Calculations on orthorhombic In2SnGeGa2Te6 in Amm2, No. 38 with r²SCAN+SOC yield a density of states within about 0.4 eV of the Fermi energy of 0.387 states/eV per atom.
With SevenNet-0 (machine-learned potential), we obtain for orthorhombic MnLiN in Pmn21, No. 31 (remark: doubtful: it relaxed to a cell whose proportions differ from the given one's by over 8%) a shear modulus (VRH average) of 35.39 GPa, a Young's modulus (Voigt–Reuss–Hill average) of 94.54 GPa, a VRH Poisson's ratio of 0.336, a v_L (polycrystal) of 5.711 km s⁻¹, a transverse acoustic velocity v_T in polycrystalline form of 2.841 km s⁻¹ and a Debye temperature from elastic wave velocities of 446.9 K.
Calculations on tetragonal carbon dioxide in P42/mnm, No. 136 (at 2 GPa) with r²SCAN+D3(BJ) (remark: doubtful) yield a hole effective mass (harmonic mean over directions) of 2.315 mₑ.
Calculations on trigonal Al6YEu2Ge6 in P-31m, No. 162 with PET-OMat-S (machine-learned potential) yield a C44 of 40.26 GPa, a VRH Poisson's ratio of 0.273, a v_L (polycrystal) of 4.671 km s⁻¹, a transverse acoustic velocity v_T in polycrystalline form of 2.610 km s⁻¹ and a Debye temperature from elastic wave velocities of 309.1 K.
With PET-OMat-S (machine-learned potential), we obtain for monoclinic Cu5Ag2Al in C2/m, No. 12 a shear modulus (VRH average) of 32.45 GPa, a Young's modulus (Voigt–Reuss–Hill average) of 89.32 GPa, a VRH Poisson's ratio of 0.376, a v_L (polycrystal) of 4.381 km s⁻¹, a transverse acoustic velocity v_T in polycrystalline form of 1.952 km s⁻¹ and a Debye temperature from elastic wave velocities of 274.3 K.
With PBEsol+SOC, we obtain for cubic MgFeMnV in F-43m, No. 216 (remark: doubtful) a magnetic moment of 0.80 Bohr magnetons per atom.
Calculations on GdAu2Mg in Fm-3m (on the lattice of GdAu2Li) with r2SCAN yield a density of states within about 0.2 eV of the Fermi energy of 0.569 states/eV per atom, an average Fermi velocity of 7.018 10⁵ m/s, a spin polarization near the Fermi level of -0.10 %, a shear modulus (VRH average) of 10.99 GPa, a Young's modulus (Voigt–Reuss–Hill average) of 31.79 GPa and a C11 of 130.2 GPa.
Calculations on monoclinic AlRbS2 in C2/c, No. 15 with PBEsol (remark: without LO-TO splitting) yield an ω_max(Γ) of 522 cm⁻¹.
Calculations on tetragonal SrBaCl4 in P4/mmm, No. 123 (+2.4% biaxial strain in the (110) plane) with TASK (remark: doubtful) yield a CBM effective mass of 0.87 mₑ.
With r2SCAN, we obtain for orthorhombic BiAuCs2 in Cmcm, No. 63 a mass per unit volume of 6.239 g/cc, an average distance from each atom to its closest neighbor of 3.208 Å, a lattice constant a of 11.93 Å, a b of 8.014 Å, a lattice constant c of 7.479 Å and an average Bi-site bond length (2 nearest neighbors) of 2.750 Å.
With PBEsol, we obtain for tetragonal Al4Ta2Sc in I4/mmm, No. 139 a density of states within about 0.2 eV of the Fermi energy of 0.413 states/eV per atom.
With LDA, we obtain for monoclinic Ta2Sn2O7 in C2/m, No. 12 (+3% biaxial strain in the (001) plane, other dimensions held) a calculated smallest valence-to-conduction band gap at the same k-point of 2.222 eV.
With r2SCAN, we obtain for hexagonal RbTe in P-62m, No. 189 (at 0.5 GPa) a cell volume per atom of 46.8 A^3/atom.
With PBEsol, we obtain for monoclinic Fe7ScZr in Cm, No. 8 a magnetic moment of 1.44 Bohr magnetons per atom.
Calculations on monoclinic BiHg3I3 in Pm, No. 6 (-1.5% uniaxial strain along [010]) with r2SCAN yield a reflectance R at λ = 589 nm of 27.65 %, a refractive index at a wavelength of 589 nm of 3.019, an extinction coefficient k at 589 nm of 0.734, a refractive index at a wavelength of 193 nm of 1.661 and an extinction coefficient k at 193 nm of 1.518.
Calculations on rhombohedral GaMo2C in R3m, No. 160 with r2SCAN yield a cell volume per atom of 13.2 A^3/atom.